DFT results

crystal & case & theory & Zr-O bond length of the newly formed bond in the product [Å] \\
\hline
hydroxyl-covered (0001) face of hexagonal La$_2$O$_3$ with an areal density of 10.0 OH nm⁻² & reaction O-H* + ZrCl4 → O-ZrCl3* + HCl (first ligand exchange), A = 1.20 nm² per surface cell & r2SCAN+rVV10 & 1.90 \\